formula  system  functional  remark  reactive adsorption energy from the gas (negative if exothermic) [eV]
Ti(NMe2)4 adsorbed on β-Si3N4(0001) with 6.0 OH and 6.0 NH per nm²  coverage 0.67 per nm², reacted: TiC8H25N4 (with H from the surface, on O)  r2SCAN+rVV10  not checked against measurements; the surface is metastable, as it has a lower form; other products may be lower  -1.60
H2O2 adsorbed on the clean, buckled-dimer Si(100)-p(2×2) surface  coverage 0.85 per nm², reacted: split into 2 × OH (on Si), 1 O-O bond opened  rev-vdW-DF2//r2SCAN+rVV10  the same calculation in r2SCAN+rVV10 missed its lab check; other products may be lower  -6.47
1,3-dimethylimidazol-2-ylidene adsorbed on α-cristobalite SiO2(101) with 4.9 single silanols per nm²  coverage 0.61 per nm², reacted: C5H9N2 (with H from the surface, unbound)  r2SCAN+rVV10  this method missed its lab check  -1.76
adsorbed F2 on hydroxylated anatase-TiO2(001), 4.7 terminal OH/nm²  coverage 0.78 per nm², reacted: split into 2 × F (on Ti), 1 F-F bond opened  rev-vdW-DF2//r2SCAN+rVV10  not checked against measurements; the real surface's reconstruction is left out; other products may be lower  -2.15
SiMe2(NMe2)2 adsorbed on bare α-Al2O3(0001)  coverage 0.73 per nm², reacted: split into SiC4H12N (on Al and O) and C2H6N (on Al), 1 Si-N bond opened  r2SCAN+rVV10  not checked against measurements; other products may be lower  -2.62
InMe3/Ni(111) adsorption system with no coadsorbates  coverage 1.20 per nm², reacted: split into InCH3 (on Ni) and 2 × CH3 (on Ni), 2 In-C bonds opened  r2SCAN+rVV10  this method missed its lab check; other products may be lower  -3.27
CF2 adsorbed on hydroxylated monoclinic HfO2(001), with 7.6 bridging OH per nm²  coverage 0.95 per nm², reacted: split into CF (on Hf and O) and F (on Hf), 1 C-F bond opened  rev-vdW-DF2//r2SCAN+rVV10  not checked against measurements; other products may be lower  -2.69
H2O2 adsorbed on Si0.5Ge0.5(100)-(2×1), with one Cl on each dimer atom  coverage 0.82 per nm², reacted: split into 2 × OH (on Si), 1 O-O bond opened  rev-vdW-DF2//r2SCAN+rVV10  not checked against measurements; one random arrangement of the alloy; other products may be lower  -4.06
AlMe3 adsorbed on TiN(111), with a full layer of O in the places of the next N  coverage 1.08 per nm², reacted: split into AlC2H6 (on O) and CH3 (on Ti), 1 Al-C bond opened  vdW-DF2  not checked against measurements; an idealized termination; counts from the monomer, though the vapour can be largely dimers; other products may be lower  -1.91
CF2 adsorbed on hydroxylated bixbyite Y2O3(111), with 3.1 bridging OH per nm²  coverage 0.52 per nm², reacted: split into CO (with O from the surface, on Y) and 2 × F (on Y), 2 C-F bonds opened  HSE06-D3//r2SCAN+rVV10  not checked against measurements; other products may be lower  -5.17
SOCl2 adsorbate on the clean (111) surface of iridium  coverage 0.98 per nm², reacted: split into SO (on Ir) and 2 × Cl (on Ir), 2 S-Cl bonds opened  r2SCAN+rVV10  this method missed its lab check  -4.94
MoO2Cl2 on the Ge(100)-(2×1):H surface, one H on every dimer atom  coverage 0.78 per nm², reacted: its Mo on 1 Ge, 1 of its O on 1 Ge, inserted into a surface bond, and in the surface 1 Ge-Ge bond opened  rev-vdW-DF2//r2SCAN+rVV10  not checked against measurements; other products may be lower  -0.39
SiH3(NiPr2) adsorbed on bare Rh(111)  coverage 1.01 per nm², reacted: split into SiC6H14N (on Rh) and 3 × H (on Rh), 3 Si-H bonds opened  rev-vdW-DF2  the same calculation in r2SCAN+rVV10 missed its lab check; other products may be lower  -4.32
NF3 adsorbed on hydroxylated m-ZrO2(-111), 4.5 bridging OH nm⁻²  coverage 0.75 per nm², reacted: split into NO (with O from the surface, unbound) and 3 × F (on Zr), 3 F-N bonds opened  ωB97M-V//r2SCAN+rVV10  not checked against measurements; other products may be lower  -5.42
Ti(NMe2)4 adsorbed on Ru(0001), with a full layer of H in fcc hollows  coverage 0.99 per nm², reacted: TiC8H25N4 (with H from the surface, unbound)  rev-vdW-DF2  not checked against measurements; other products may be lower  -1.16
SiH4 adsorbed on bare Cu(110)  coverage 0.93 per nm², reacted: split into SiH3 (on Cu) and H (on Cu), 1 Si-H bond opened  RPBE  the same calculation in r2SCAN+rVV10 missed its lab check; other products may be lower  -0.49
CF2 adsorbed on the clean NiSi(010) surface, indexed in the Pnma setting with b shortest  coverage 0.89 per nm², reacted: split into CF (on Ni and Si) and F (on Si), 1 C-F bond opened  r2SCAN+rVV10  not checked against measurements; the thin slab distorts; the surface is metastable, as it has a lower form; other products may be lower  -4.42
B2H6 adsorbed on bare Mo(110)  coverage 0.89 per nm², reacted: split into B2H5 (on Mo) and H (on Mo), 2 B-H bonds opened  r2SCAN+rVV10  this method missed its lab check  -3.75
AlCl3/RuAl(110) adsorption system with a bare substrate  coverage 1.00 per nm², reacted: split into AlCl2 (on Ru) and Cl (on Al and Ru), 1 Al-Cl bond opened  r2SCAN+rVV10  this method missed its lab check; counts from the monomer, though the vapour can be largely dimers; other products may be lower  -2.69